{"compound": "HfO₂ in the tetragonal P42/nmc phase with 9.38% yttrium and 9.38% vanadium substitution on the cation sublattice", "system": "zero pressure, one Hf₂₆Y₃V₃O₆₄ SQS", "method": "r²SCAN+rVV10", "remark": "the tetragonal cell is distorted, and is tetragonal only on average; the cell is held, and may deform if free", "mean Born effective charge of Y [e]": 4.05, "mean Born effective charge of Hf [e]": 5.30, "mean Born effective charge of V [e]": 4.93, "mean Born effective charge of O [e]": -2.58}
{"compound": "P42/nmc tetragonal Hf₀.₅Zr₀.₅O₂:(Y,F), Y on 3.12% of cation sites, F on 1.56% of anion sites", "system": "zero pressure, one Zr₁₆Hf₁₅YO₆₃F SQS", "method": "r²SCAN+rVV10", "mean Born effective charge of Y [e]": 3.99, "mean Born effective charge of Hf [e]": 5.30, "mean Born effective charge of Zr [e]": 5.39, "mean Born effective charge of O [e]": -2.67, "mean Born effective charge of F [e]": -1.63}